crystal; symmetry; theory; remark; E_f [eV atom⁻¹]
Ir1 Mn1 Mo1 Si1; F-43m, No. 216; TM; doubtful: it includes the strain energy of another functional's geometry; -0.48
Sc6Pt4AlGa; C2/m; MACE-MPA-0 (machine-learned potential); -; -1.04
Pd4 Sc1 Sn2 Y1; R-3m, No. 166; LDA; doubtful: it includes the strain energy of another functional's geometry; -0.90
Na2 Ra1 Se4 Sn1; I-42m, No. 121; HSE; -; -1.25
Ag1 Cu1 Sr1; P-6m2, No. 187; PET-OMAD-S (machine-learned potential); -; -0.10
TiZr2TaSe8; P2/m; vdW-DF2; -; -1.14
Bi1 Ga1 Ge1 Te4; C2/m, No. 12; r2SCAN+rVV10; -; -0.15
Sr2Cd2P3; C2/m; GGA-PBEsol; -; -0.74